Calculated properties

We ran ωB97X-D3(BJ) on gaseous SiOCl2⁺ (doublet, cation of: dichlorooxosilicon) and found that its Si-O distance is 1.618 Å, its Si-Cl distance (center to ligand) is 1.934 Å, its Cl-Si-Cl angle is 126 degrees and its Cl-Si-O angle is 117 degrees.
We ran optB88-vdW//rev-vdW-DF2 on Al(N(CH3)2)2Br adsorbed on Al-terminated Al3Ta(110) (remark: the same calculation in rev-vdW-DF2 missed its lab check) and found that its adsorption energy (negative if bound) is -3.17 eV and its formation energy (against Al(s), HBr(g), CH4(g), NH3(g) and H2(g)) is -1.29 eV.
When gaseous AlMe2(NMe2) (name: (dimethylamido)dimethylaluminium) is calculated with ωB97X-D3(BJ), the Hirshfeld charge on the Al atom is 0.57 e, the Hirshfeld charge on each methyl ligand is -0.19 e and the Hirshfeld charge on the dimethylamido ligand is -0.19 e.
We ran DD-RSH-CAM on the Cl_i defect in Ge4Se3S (P-1, #2) (ordered phase of the alloy) (remark: a lower state may be missing; this method missed its lab check) and found that its highest stable charge is 1 e and its lowest stable charge is -1 e.
When a surface Ir atom (bonded to 9 Ir, and to Sn of the adsorbate; 0.1 Å above the adsorbate-free surface's top heavy atom) beside reacted Sn(NMe2)4 (split into C6H18N3Sn (on Ir) and C2H6N (on Ir)) on uncovered (111) face of iridium (surface coverage 0.98 nm⁻²) is calculated with r2SCAN ΔSCF on r2SCAN+rVV10 geometries (remark: its lab check passed, but had no case like this; other products may be lower), the core-level Ir 4f7/2 binding energy (from the Fermi level, calibrated to one measured line) is 60.53 eV, the core-level Ir 4f7/2 binding-energy shift (relative to the substrate's own line) is -0.28 eV, the initial-state part of the Ir 4f7/2 shift (relative to the substrate's own line) is -0.41 eV and the final-state (screening) part of the Ir 4f7/2 shift (relative to the substrate's own line) is 0.13 eV.
When substitutional Cl at the O site in a-InGaZnO with In:Ga:Zn = 3:2:1 (avg. over sites) is calculated with DD-PBE0 (remark: a learned potential made the glass; not checked against measurements), the reaction energy of filling the O vacancy (negative if favourable) (from ½Cl2, charge 0 when empty and +1 when filled, Fermi level at the conduction band minimum) is -1.57 eV and the reaction energy of filling the O vacancy (negative if favourable) (from ½Cl2, charge +2 when empty and +1 when filled, Fermi level at the conduction band minimum) is -2.15 eV.
When tricarbonyl(1,3-cyclohexadiene)ruthenium adsorbed on a full inhibitor layer of aniline (bound by aniline → C6H6N* + ½ H2; 1.9 per nm²) on clean (0001) facet of Ru (1.57 nm² supercell, gas pressure 10 Pa) is calculated with transition-state theory on rev-vdW-DF2//r2SCAN+rVV10 (remark: not checked against measurements; with estimated vibrations), the log10 of the equilibrium fractional coverage by the intact molecule, ignoring reactions (250 °C) is -7.9.
We ran r2SCAN+rVV10 on the reaction Ru(tmm)(CO)3 → Ru(tmm)(CO)2* + CO* (Ru(tmm)(CO)3 = tricarbonyl(trimethylenemethane)ruthenium) at a full inhibitor layer of 2,2,6,6-tetramethyl-3,5-heptanedione (enol) (bound by Hthd → C11H19O2* + ½ H2; 1.3 per nm²), less one molecule per cell, on clean (111) facet of Cu (1.48 nm² periodic slab model) (remark: not checked against measurements; an unconfirmed saddle; the inhibitors move aside, over an unknown barrier) and found that its transition-state energy (relative to the separated reactants) is -0.83 eV, its activation barrier (from the adsorbed state) is 0.42 eV and its shift of the transition-state energy by the inhibitor (inhibited less uninhibited surface, each at its best site) is -0.08 eV.
When the reaction N-Hf(NH2)2(NEtMe)* + NH3 → N-Hf(NH2)3* + HNEtMe (co-reactant's ligand exchange; following N-H* + Hf(NEtMe)4 → N-Hf(NEtMe)3* + HNEtMe and then N-Hf(NEtMe)3* + NH3 → N-Hf(NH2)(NEtMe)2* + HNEtMe and then N-Hf(NH2)(NEtMe)2* + NH3 → N-Hf(NH2)2(NEtMe)* + HNEtMe; the grafted Hf is bonded to one NH and one NH2 of the surface) on β-Si3N4(0001) surface with 6.0 NH2/nm² and 6.0 NH/nm² (1.50 nm² simulation cell) is calculated with rev-vdW-DF2//r2SCAN+rVV10 (remark: not checked against measurements), the adsorption energy before reaction (negative if bound) is -0.53 eV, the reaction energy (from the separated reactants to the separated products) is 0.19 eV, the reaction energy (from the separated reactants to the separated products, at the best site found) is 0.17 eV, the reaction energy (from the separated reactants to the adsorbed products, before desorption) is -0.08 eV and the desorption energy of the gaseous product is 0.27 eV.
When gaseous CH3CH2CH2CH3 is calculated with PBE0-D3(BJ), the shortest C-H distance is 1.090 Å, the longest C-H distance is 1.10 Å and the C-C distance is 1.52 Å.
We ran r2SCAN+rVV10 on the reaction Ru(chd)(CO)3 → Ru(chd)(CO)2* + CO* (Ru(chd)(CO)3 = tricarbonyl(1,3-cyclohexadiene)ruthenium) at a full inhibitor layer of butylphosphonic acid (bound by BuPO3H2 → PC4H10O3* + ½ H2; 5.6 per nm²) on TiN(100) (clean surface) (1.78 nm² periodic slab model) (remark: not checked against measurements; a surface atom is drawn up, over an unknown barrier; from a constrained structure, not a true saddle; its electronic state is in doubt) and found that its transition-state energy (relative to the separated reactants) is 8.39 eV, its activation barrier (from the adsorbed state) is 8.75 eV and its shift of the transition-state energy by the inhibitor (inhibited less uninhibited surface, each at its best site) is 9.31 eV.
When the Mo_Ge defect in diamond-cubic germanium (charge q = 0, 2S = 2) is calculated with PBEsol (partly with r2SCAN force constants) + T-matrix and Boltzmann transport (remark: the same calculation in r2SCAN missed its lab check; leaves out scattering by the defect's spin or reorientation; from a small supercell, whose images affect the defect strongly; the host's gap nearly or wholly closes in this functional), the lattice thermal conductivity at 300 K (1e17 defects/cm³) is 49.8 W/(m K), the lattice thermal conductivity at 300 K (1e18 defects/cm³) is 49.2 W/(m K), the lattice thermal conductivity at 300 K (1e19 defects/cm³) is 44.9 W/(m K), the lattice thermal conductivity at 300 K (1e20 defects/cm³) is 31.2 W/(m K) and the lattice thermal conductivity at 300 K (1e21 defects/cm³) is 14.2 W/(m K).
We ran CCSD(T)//ωB97X-D3(BJ) on the gas-phase dissociative electron attachment e⁻ + MgClI → MgI⁻ + Cl (remark: not checked against measurements) and found that its thermochemical threshold energy at 0 K is 2.93 eV.
We ran HISS on the V_In–V_O pair in InGaZnO4 (IGZO) (P2/m, #10) (ordered cations, In-site coordination 6 O (2.19 Å mean) and O-site coordination 3 In + 1 Zn (2.12 Å mean), magnetic moment 1 μB at charge 0 and 0 μB at charge -1) (remark: from an extrapolated curve; such barriers missed their lab check, and real ones can be far lower) and found that its classical capture barrier from the configuration-coordinate curves (hole capture at charge -1) is 0.04 eV.
We ran DD-PBE0 on O-vacancy defect in an a-In-Ga-O film composition of In:Ga = 3:1 (atomic) (180-atom model no. 7, E_F = E_CBM, chemical potential from ½O2) (remark: a learned potential made the glass; not checked against measurements) and found that its formation energy at the most stable site (charge +2) is 1.92 eV and its formation energy at the most stable site (charge 0) is 2.43 eV.
We ran HSE06 + Boltzmann transport with a constant mean free path on SnP (I4mm) (r2SCAN structure) (remark: the same calculation in r2SCAN missed its lab check; so anisotropic that a polycrystal's value can lie far from the mean) and found that its apparent carrier density from the size of the mean Hall coefficient at 295 K is 2.15 ×10²² cm⁻³ and its Hall mobility at 295 K per nm of mean free path is 2.30 cm²/(V s).